{"formula": "InSc2Mg", "sg": "Cmcm, #63", "xc": "r²SCAN", "lattice constant a [Å]": 6.744, "lattice constant b [Å]": 10.43, "lattice constant c [Å]": 5.096}
{"formula": "Zn4Cd2S3Se3", "sg": "P3m1, #156", "case": "point defect Te_S (site 1 of 3), sublattice concentration 1/12", "xc": "r²SCAN", "lattice constant a [Å]": 4.017, "lattice constant c [Å]": 20.05, "mean distance from the doped site to its 4 nearest neighbours [Å]": 2.648, "change in volume per atom [%]": 1.591}
{"formula": "Cu4Hf3Ge2", "sg": "P-62m, #189", "xc": "PET-MAD-S 1.6 (machine-learned potential)", "volume [Å³ per atom]": 15.3}
{"formula": "Al2CuNiIr2Zr2", "sg": "P-4m2, #115", "case": "point defect Ir_Al^0, relative to the pure elements, supercell of 32 atoms", "xc": "HSE", "remark": "doubtful: it includes the strain energy of another functional's geometry", "formation energy [eV]": 1.47}